Computed values

| compound | method | work of separation [J m-2] | shortest interatomic distance across the interface [angstrom] | dipole-induced potential shift at the interface [eV] |
|---|---|---|---|---|
| cubic rubidium bromide (110) grown on rhombohedral RbLaSe2(10-14) | r²SCAN+rVV10 | 0.299 | 3.22 | -0.342 |